Computed values

With PET-OMat-S (machine-learned potential), we obtain for neutral V_Cd (site 1 of 3) in MgCd₆ZnSe₈ (P4̄2m, #111) (32-site supercell, all Δμ = 0 relative to the elemental phases) a defect formation energy of 3.32 eV.
With optPBE-vdW, we obtain for neutral V_Fe in FeCo₂Pt (P4mm, #99) (32-site supercell, all Δμ = 0 relative to the elemental phases) (remark: doubtful: it includes the strain energy of another functional's geometry) a defect formation energy of 1.38 eV.
Calculations on neutral Scᵢ in ScHfSb (P4/nmm, #129) (24-site supercell, all Δμ = 0 relative to the elemental phases) with AM05 (remark: doubtful: it includes the strain energy of another functional's geometry) yield a defect formation energy of 2.59 eV.
With SevenNet-0 (machine-learned potential), we obtain for neutral Al_Mn in MnCoPtAl (F4̄3m, #216) (32-site supercell, all Δμ = 0 relative to the elemental phases) a defect formation energy of -0.90 eV.
Calculations on neutral Ge_Al in La₃AgAl₃Ge₂ (P31m, #157) (27-site supercell, all Δμ = 0 relative to the elemental phases) with DFT-HSE06 (remark: doubtful: it includes the strain energy of another functional's geometry) yield a defect formation energy of 0.00 eV.
With DFT-PBEsol, we obtain for neutral Vac_Ti in TiVO₄ (Pmc2₁, #26) (24-site supercell, all Δμ = 0 relative to the elemental phases) a defect formation energy of 8.26 eV.
With r2SCAN+rVV10, we obtain for neutral V_S (site 4 of 4) in Y₅S₇ (C2/m, #12) (36-atom simulation cell, S-rich chemical potentials) a defect formation energy of 5.08 eV.
Calculations on a neutral Ca-on-Pt antisite in CaRuPtSi2 (I-4m2) (25-atom cell, from the pure elements) with MACE-MPA-0 (machine-learned potential) yield a defect formation energy of 3.96 eV.
With r2SCAN+D3(BJ)+SOC, we obtain for a neutral N interstitial in Nb2MoRu (Fm-3m) (32-atom cell, from the pure elements) a defect formation energy of -0.39 eV.
With OFR2, we obtain for a neutral Zr vacancy in Y3ZrO (Pm-3m) (40-atom cell, from the pure elements) (remark: doubtful: it includes the strain energy of another functional's geometry) a defect formation energy of 0.86 eV.
Calculations on neutral V_Sn in BeCdSn₂As₄ (I4̄2m, #121) (32-site supercell, all Δμ = 0 relative to the elemental phases) with DFT-PBEsol yield a defect formation energy of 3.51 eV.
Calculations on a neutral Se-on-Te antisite (site 1 of 2) in WMoSSe2Te (P3m1) (48-atom cell, from the pure elements) with MACE-MPA-0+D3(BJ) (machine-learned potential) yield a defect formation energy of -1.09 eV.
With DFT-r2SCAN, we obtain for a neutral S vacancy (site 1 of 5) in Sn2Pt2S7Te (Cm) (24-atom cell, from the pure elements) a defect formation energy of 1.69 eV.
Calculations on neutral V_N (site 1 of 5) in Ga₃Al₃N₅P (Pm, #6) (24-site supercell, all Δμ = 0 relative to the elemental phases) with r2SCAN+D3(BJ) yield a defect formation energy of 4.72 eV.
With r2SCAN+SOC, we obtain for a neutral Sc vacancy in Sc2Se (P-3m1) (27-atom cell, Se-rich) (remark: doubtful: it includes the strain energy of another functional's geometry) a defect formation energy of 0.12 eV.
Calculations on neutral V_Cu (next to 6 Al and 6 Cu) in Ag₂Cu₂Al₃ (R3m, #160) (28-site supercell, all Δμ = 0 relative to the elemental phases) with DFT-PBEsol yield a defect formation energy of 0.91 eV.